tetragonal Zr2Ge (P4/nmm, tetragonal) by DFT-PBEsol -> stiffness matrix element C33 280.1 GPa, stiffness matrix element C44 70.36 GPa, Hill-averaged Poisson ratio 0.288
trigonal CaSiTeO6 (P312, trigonal) by optPBE-vdW -> stiffness matrix element C33 139.8 GPa, stiffness matrix element C44 50.39 GPa, Hill-averaged Poisson ratio 0.268, longitudinal sound speed in the polycrystalline material 6.837 km/s, isotropic aggregate VS 3.851 km/s, θD from the mean sound velocity 553.8 K
tetragonal YScCu (P4/nmm, tetragonal) by DFT-PBEsol -> stiffness matrix element C33 110.0 GPa, stiffness matrix element C44 21.41 GPa, Hill-averaged Poisson ratio 0.358, longitudinal sound speed in the polycrystalline material 4.356 km/s, isotropic aggregate VS 2.047 km/s, θD from the mean sound velocity 245.5 K
trigonal Mg2V4CN (P-3m1, trigonal) by DFT-PBEsol -> stiffness matrix element C33 231.1 GPa, stiffness matrix element C44 78.71 GPa, Hill-averaged Poisson ratio 0.201, longitudinal sound speed in the polycrystalline material 7.584 km/s, isotropic aggregate VS 4.639 km/s, θD from the mean sound velocity 651.8 K